DFT results

| crystal | space group | case | functional | gain in phonon thermal conductivity at 300 K when every element is monoisotopic, calculated with PBEsol [%] |
|---|---|---|---|---|
| CdGeN2 | I-42d | temperature: 300 | PBEsol | 4.7 |
| CuPN2 | I-42d | temperature: 300 | PBEsol | 0.4 |